{"formula": "LiAsO3", "sg": "R3m, rhombohedral", "xc": "rVV10", "me* [m0]": 0.37}
{"formula": "SnSiC2", "sg": "P3m1, trigonal", "case": "+3% uniaxial strain along [1-100]", "xc": "GLLB-SC", "me* [m0]": 0.41}
{"formula": "La2BiAlO6", "sg": "I4/m, tetragonal", "xc": "GGA-PBEsol", "me* [m0]": 0.91}
{"formula": "InVC2", "sg": "P63mc, hexagonal", "xc": "GGA-PBE", "me* [m0]": 0.76}
{"formula": "K2SeBr6", "sg": "Fm-3m, cubic", "case": "-1% uniaxial strain along [111]", "xc": "GLLB-SC", "remark": "doubtful", "me* [m0]": 0.40}
{"formula": "CsRbPb2Br6", "sg": "P4/mmm", "xc": "PBE+D3(BJ)", "me* [m0]": 0.20}
{"formula": "InGa2AlO6", "sg": "Cm", "case": "+1% uniaxial strain along [001]", "xc": "GGA-PBE", "me* [m0]": 0.24}
{"formula": "CdZnSn2O6", "sg": "R3, rhombohedral", "case": "R3 order with 54% unlike pairs", "xc": "GGA-PBEsol", "me* [m0]": 0.17}
{"formula": "BiBr3", "sg": "P-31m, trigonal", "xc": "PBE+D3(BJ)", "me* [m0]": 0.50}
{"formula": "LuIn2GaO6", "sg": "P-6m2", "xc": "r²SCAN", "me* [m0]": 0.24}
{"formula": "AgInCl4", "sg": "C2/m, monoclinic", "xc": "WC", "me* [m0]": 0.46}
{"formula": "PbH2GeO4", "sg": "I-42d, tetragonal", "case": "at 6 GPa", "xc": "r²SCAN", "me* [m0]": 2.02}
{"formula": "Mo4SSe7", "sg": "Pm, monoclinic", "case": "-1.5% biaxial strain in the (001) plane", "xc": "GFN1-xTB (tight binding)", "remark": "doubtful: it relaxed to a cell whose proportions differ from the given one's by over 8%", "me* [m0]": 1.03}
{"formula": "Zn2SSe", "sg": "P3m1", "case": "+2% biaxial strain in the (0001) plane, other dimensions held", "xc": "PW91", "me* [m0]": 0.13}
{"formula": "Ge3Si3N8", "sg": "R3, rhombohedral", "case": "+3% shear strain between [0001] and [11-20]", "xc": "AM05", "me* [m0]": 0.40}
{"formula": "GeSi5N8", "sg": "I-4, tetragonal", "case": "+1.5% biaxial strain in the (001) plane", "xc": "GFN1-xTB (tight binding)", "me* [m0]": 1.10}
{"formula": "Ba2YInSe5", "sg": "Cmc21, orthorhombic", "case": "+4.5% biaxial strain in the (001) plane, other dimensions held", "xc": "r²SCAN", "me* [m0]": 0.26}
{"formula": "KH2PO3S", "sg": "Cm, monoclinic", "case": "+1% biaxial strain in the (010) plane", "xc": "DFT-LDA", "me* [m0]": 0.44}
{"formula": "GeC5", "sg": "P3m1, trigonal", "case": "+2.4% biaxial strain in the (0001) plane", "xc": "GFN1-xTB (tight binding)", "remark": "doubtful", "me* [m0]": 0.64}
{"formula": "ScGaN2", "sg": "R-3m, rhombohedral", "xc": "GGA-PBEsol", "me* [m0]": 0.49}
{"formula": "Sc4InGaN6", "sg": "Cm, monoclinic", "xc": "vdW-DF-cx", "me* [m0]": 0.41}
{"formula": "Al7As4Sb3", "sg": "R3m, rhombohedral", "case": "-4.5% biaxial strain in the (0001) plane", "xc": "rev-vdW-DF2", "remark": "doubtful: the gap is so narrow that the bands may be inverted", "me* [m0]": 0.31}
{"formula": "AlB7N8", "sg": "P-6m2, hexagonal", "case": "at 6 GPa", "xc": "optB88-vdW", "me* [m0]": 0.46}
{"formula": "Sn2GeMgO4", "case": "two-dimensional crystal", "xc": "GGA-PBEsol", "remark": "doubtful", "me* [m0]": 0.65}